Computed values

Cu1 H4 Ni2 O10 P2 (P2_1/c) by r2SCAN -> mean atomic volume 9.4 Å³/atom
Lu1 O8 Tl3 V2 (P-3m1) by r²SCAN+rVV10 -> mean atomic volume 16.3 Å³/atom
Ta1 Te4 (P4/mcc) by r2SCAN -> total magnetic moment per atom 0.00 μB/atom
PuMnH8 (Fm-3m) by r2SCAN -> formation enthalpy -0.06 eV/atom
Ge3 Mn8 Ni6 (Pm-3m) by r2SCAN -> formation enthalpy 0.12 eV/atom
LaRhO3 (Pnma), gap: HSE06, wavelength: 589, thickness: 500 by r2SCAN -> calculated Kane energy parameter of the lowest vertical band-to-band transition 0.00 eV
As1 Os1 Po1 (P2_1/c) by HSE06 -> calculated Eg 1.24 eV
Mg1 O3 Tc1 (R-3) by r2SCAN -> largest local moment 1.66 Bohr magnetons, μ0M 0.00 T
H2SO4 (C2/c) by r2SCAN -> D_calc 2.09 g/cm³, E_hull (compound itself excluded from the hull) -32 meV per atom, cohesive energy 3.91 eV/atom
Mo1 O6 V2 (P4_2/mnm) by r2SCAN -> D_calc 5.26 g/cm³, E_hull (compound itself excluded from the hull) 2 meV per atom, cohesive energy 6.01 eV/atom, DOS at EF 0.39 per eV per atom
As2 Li4 Yb1 (R-3m) by r²SCAN+rVV10 -> bulk elastic modulus 44 GPa
Rh1 V1 (Cmmm) by r2SCAN -> shear modulus of elasticity 99 GPa, Young's modulus (Y) 260 GPa